rVV10 gives monoclinic C14H14Cl2N2O4Pt (space group C2/c) (under 1.5 GPa pressure) an electron effective mass of 3.31 m₀. DFT-r2SCAN predicts that NaKIn2O2 (space group Cm) has an electron effective mass of 0.42 m₀. DFT-r2SCAN predicts that rhombohedral ZrTiPd2Si2 (zirconium titanium palladium silicide) (space group R3m) (biaxially strained by +0.8% in the (11-20) plane) (remark: doubtful) has an electron effective mass of 0.99 m₀. DFT-PBEsol gives Sc2GaAlN4 (space group Cm) an electron effective mass of 0.39 m₀. WC predicts that MgSnZn2O4 (space group Pmm2) has an electron effective mass of 0.53 m₀. DFT-HSE06 predicts that Al3BAs4 (space group R3m) has an electron effective mass of 0.15 m₀. rev-vdW-DF2 gives rhombohedral S (space group R-3) (biaxially strained by +1.5% in the (0001) plane) an electron effective mass of 0.78 m₀. mTASK gives LaAlSiO (space group P63mc) (at 5 GPa) an electron effective mass of 0.29 m₀.